Crystal & Case & Theory & Remark & Reactive adsorption energy from the gas (negative if exothermic) [eV] \\
\hline
XeF$_{2}$ on Si(111) terminated by one Cl atom per surface Si atom & coverage 0.87 per nm², reacted: split into Xe (unbound) and 2 × F (on Si), 2 Xe-F bonds opened & HSE06-D3//r2SCAN+rVV10 & not checked against measurements; other products may be lower & -4.67 \\